Computed values

formula & symmetry & system & method & remark & result & expt. \\
\hline
CrFe$_{2}$Ru & P4mm & - & PET-OMat-S (machine-learned potential) & not the ground state & formation energy 0.09 eV per atom & - \\
ZnFe$_{3}$S$_{4}$ & P-43m & - & r2SCAN & not the ground state; doubtful & formation energy -0.02 eV per atom & - \\
HgPbZn$_{8}$Se$_{6}$Te$_{4}$ & C2 & - & r2SCAN & - & calculated E$_{g}$ 0.84 eV & - \\
ReNi$_{7}$ & P-6m2 & - & HSE06 & doubtful: it includes the strain energy of another functional's geometry & formation energy 0.23 eV per atom & - \\
TiPt$_{2}$Al$_{4}$ & R-3m & - & vdW-DF-C09 & - & mean density of states in a window of roughly ±0.2 eV centred on E$_{F}$ 0.641 states/eV per atom; DOS spin polarization near E$_{F}$ 31.97 %; maximum local spin moment 0.348 μ_B & - \\
Bi$_{2}$SbGaS$_{6}$ & R3m & - & TPSSh & - & calculated minimum vertical band gap 1.175 eV & - \\
Pd$_{5}$PbAs & P4/mmm & under biaxial strain of -1.6% in the (001) plane & AM05 & - & calculated E$_{g}$ 0.00 eV & - \\
Ni4GaSn2Sb & I4/mmm & - & PET-OMat-S (machine-learned potential) & without LO-TO splitting & highest optical phonon frequency at Γ 228 cm⁻¹ & - \\
hcp copper & - & - & EAM (force field) & - & modulus of rigidity (Hill average) 44.83 GPa; E$_{Hill}$ 120.9 GPa; energy relative to fcc 3.07 meV per atom; polycrystalline Poisson's ratio ν (Hill average) 0.349; v$_{L}$ (polycrystal) 4.640 km/s; v$_{t}$ (polycrystal) 2.237 km/s & Cu (Fm-3m): shear modulus 46 GPa (99.90% pure), longitudinal speed of sound 4620 m/s (mode not stated in source), transverse speed of sound 2270 m/s (298 K, rolled); Cu (fcc, Fm-3m): Young's modulus 130 GPa, Poisson's ratio 0.34 (293 K) \\
HfTi$_{5}$Ga$_{4}$ & P4/m & - & r2SCAN & - & mean density of states in a window of roughly ±0.2 eV centred on E$_{F}$ 1.022 states/eV per atom & - \\
VCrIr$_{6}$ & P4/mmm & - & OFR2 & - & mean density of states in a window of roughly ±0.2 eV centred on E$_{F}$ 0.688 states/eV per atom; DOS spin polarization near E$_{F}$ 34.74 %; maximum local spin moment 1.905 μ_B & - \\
FrAgSnCl$_{2}$F$_{4}$ & C2 & under biaxial strain of -0.8% in the (001) plane & HSE06 & - & volume 26.5 Å^3/atom & - \\
ZrSnS$_{2}$Te$_{2}$ & P-3m1 & - & r2SCAN+D3(BJ) & - & volume 26.4 Å^3/atom & - \\
Sr$_{4}$Cd$_{3}$Ga & Pmm2 & - & HISS & - & calculated E$_{g}$ 0.00 eV & - \\
Ba$_{3}$Ni$_{2}$O$_{5}$ & Immm & - & PBEsol & - & mean density of states in a window of roughly ±0.2 eV centred on E$_{F}$ 0.690 states/eV per atom; DOS spin polarization near E$_{F}$ -48.85 %; maximum local spin moment 0.252 μ_B & - \\
Zr$_{6}$SiAs$_{2}$ & P-62m & - & r2SCAN & - & calculated E$_{g}$ 0.00 eV & - \\
Fe2InSe2 & I4/mmm & - & PET-OMat-S (machine-learned potential) & - & modulus of rigidity (Hill average) 17.49 GPa; E$_{Hill}$ 41.60 GPa; elastic constant C$_{11}$ 32.72 GPa; elastic constant C$_{12}$ 7.64 GPa; elastic constant C$_{13}$ 20.78 GPa; elastic constant C$_{33}$ 56.02 GPa & - \\
Ca$_{2}$HfNb$_{3}$Ir$_{4}$ & C222 & - & HSE06 & - & calculated E$_{g}$ 0.00 eV & - \\
Mn3HgS4 & Pmm2 & on the lattice of Cd3HgS4 & HSE06 & - & average nearest-neighbour interatomic distance 2.539 Å; mean distance d$_{avg}$ of the 4 nearest atoms from the Mn site 2.532 Å & - \\
Hg$_{2}$SiTe$_{4}$ & I-42m & - & HSE06 & - & formation energy -0.21 eV per atom & - \\
In$_{2}$Ag$_{2}$Sn$_{3}$ & I4/mmm & - & r2SCAN & - & calculated E$_{g}$ 0.00 eV & - \\
FeCo$_{3}$Zn$_{4}$ & P4/mmm & under biaxial strain of +1.5% in the (001) plane & PBEsol+DMFT & - & maximum dynamically screened moment of a d shell in the paramagnetic state 2.085 μ_B; maximum equal-time d-shell moment 2.424 μ_B & - \\
MnPd$_{2}$Al$_{4}$ & R-3m & lattice fixed to that of MnNi$_{2}$Al$_{4}$ & r2SCAN & - & mean density of states in a window of roughly ±0.2 eV centred on E$_{F}$ 0.459 states/eV per atom; DOS spin polarization near E$_{F}$ -50.37 %; maximum local spin moment 3.023 μ_B & - \\
Cd6SSeTe4 & Cm, #8 & - & r2SCAN & - & volume 33.0 Å^3/atom & - \\